Calculated properties

formula	symmetry	theory	remark	result
monoclinic Fr₂O₅Se₂	Cm, monoclinic	HSE06 hybrid DFT	-	computed band gap 4.91 eV
Ti4CoNi	F-43m	r2SCAN meta-GGA	-	states at the Fermi level 0.86 per eV per atom
LaNp4O12	C2/m	HSE06 hybrid DFT	-	computed least direct gap 2.04 eV
monoclinic S₂SeTa₂	P2₁/m, monoclinic	r2SCAN meta-GGA	-	unscreened plasma energy of free electrons 2.05 eV; least unscreened plasma energy over polarisations 0.73 eV; lowest plasmon 22.40 eV; sunlight absorbed by an opaque piece 61 %; daylight through a 10 nm film 46 %; width of hyperbolic range 0.00 eV
hexagonal N₂SSc₄Si	P6̄m2, hexagonal	r2SCAN meta-GGA	-	mean Bader charge (Sc) 1.68 e; mean Bader charge (Si) -1.35 e; mean Bader charge (N) -1.98 e; mean Bader charge (S) -1.41 e
tetragonal BGeNb₄	P4/mcc, tetragonal	r2SCAN meta-GGA	metallic, and in good metals electrons carry most of the heat	bulk over shear modulus 1.63; longitudinal sound speed 6.75 km/s; transverse sound speed 3.92 km/s; mean sound speed 4.35 km/s; Debye temperature 521 K; minimum lattice thermal conductivity 1.3 W/(m K)
Ag7Zn2InSb2	Cmmm	r2SCAN meta-GGA	-	colour CIELAB (L*) 84; colour CIELAB (a*) 2; colour CIELAB (b*) -2; colour CIELAB (C*) 3
triclinic CoF₄Fr	P1̄, triclinic	HSE06 hybrid DFT	-	sizes of the largest moments within atomic spheres (Co) 3.11 μB; sizes of the largest moments within atomic spheres (F) 0.20 μB
Pt8Te	I4/mmm	r2SCAN meta-GGA	-	colour CIELAB (L*) 87; colour CIELAB (a*) 1; colour CIELAB (b*) 3; colour CIELAB (C*) 3
hexagonal AsIn₂Pd₆	P6̄2m, hexagonal	r2SCAN meta-GGA	metallic, and in good metals electrons carry most of the heat	bulk over shear modulus 4.28; longitudinal sound speed 4.20 km/s; transverse sound speed 1.77 km/s; mean sound speed 2.00 km/s; Debye temperature 235 K; minimum lattice thermal conductivity 0.67 W/(m K)
tetragonal DyO₈PmV₂	I4̄m2, tetragonal	r2SCAN shifted to the HSE06 gap	-	refractive index at long wavelengths 2.02; electronic permittivity 4.09; refractive index at 589 nm 2.07; birefringence at long wavelengths 0.166; birefringence at 589 nm 0.181; Abbe number 29
tetragonal Au₂CaSi₂	I4/mmm, tetragonal	r2SCAN meta-GGA	-	states at Fermi level with spin-orbit coupling 0.26 per eV per atom
tetragonal Au₅GeSr₂	I4mm, tetragonal	r2SCAN meta-GGA	-	unscreened plasma energy of free electrons 3.78 eV; least unscreened plasma energy over polarisations 2.59 eV; lowest plasmon 9.72 eV; plasmonic quality −ε1/ε2 at 633 nm 0.44; sunlight absorbed by an opaque piece 38 %; daylight through a 10 nm film 32 %
monoclinic Al₂Ni₈Sn	C2/m, monoclinic	r2SCAN meta-GGA	-	interband ε2 (3 eV) 8.0; interband ε2 (5 eV) 11
orthorhombic NiO₉P₃	Pbcm, orthorhombic	r2SCAN+U	-	formation energy -2.08 eV per atom
triclinic C₁₂H₁₅Br₃	P1̄, triclinic	HSE06 hybrid DFT	-	computed least direct gap 4.12 eV; computed band gap with spin-orbit coupling 4.02 eV
triclinic C₂H₆PONSCl₂	P1̄, triclinic	r2SCAN with spin–orbit coupling	-	valence spin splitting 0.00 meV; valence spin splitting coefficient α 0.00 eV Å; conduction spin splitting 0.00 meV; conduction spin splitting coefficient α 0.00 eV Å
tetragonal Br₂CrFIn	P4/mmm, tetragonal	HSE06 hybrid DFT	-	computed least direct gap 1.87 eV
monoclinic AcIN₂Np	P2₁/m, monoclinic	HSE06 hybrid DFT	-	computed least direct gap 2.29 eV
rhombohedral La₂MgMnO₆	R3̄, rhombohedral	r2SCAN+U shifted to the HSE06 gap	-	refractive index at long wavelengths 2.19; electronic permittivity 4.80; refractive index at 589 nm 2.26; birefringence at long wavelengths 0.039; birefringence at 589 nm 0.041; Abbe number 25
tetragonal ordered K₂.₅Na₀.₅S₂O₆Cl	P4/mnc, tetragonal	r2SCAN with spin–orbit coupling	-	valence spin splitting 0.00 meV; valence spin splitting coefficient α 0.00 eV Å; conduction spin splitting 0.00 meV; conduction spin splitting coefficient α 0.00 eV Å
trigonal CoTe₂	P3̄m1, trigonal	r2SCAN+rVV10	-	states at the Fermi level per eV per atom of its element (Co 3d) 0.50; states at the Fermi level per eV per atom of its element (Te 5s) 0.012; states at the Fermi level per eV per atom of its element (Te 5p) 0.38
Na2YMoO4(PO4)	Ibca	r2SCAN meta-GGA	-	field gradient Vzz (Na) -1.58 ×10²¹ V/m²; field gradient's asymmetry (Na) 0.51; quadrupole coupling size (Na) 3.97 MHz; highest NQR line (Na) 2.07 MHz; field gradient Vzz (Y) -2.51 ×10²¹ V/m²; field gradient's asymmetry (Y) 0.43
La5CS4	I4/m	r2SCAN meta-GGA	metallic, and in good metals electrons carry most of the heat	bulk over shear modulus 1.78; longitudinal sound speed 5.13 km/s; transverse sound speed 2.91 km/s; mean sound speed 3.24 km/s; Debye temperature 330 K; minimum lattice thermal conductivity 0.72 W/(m K)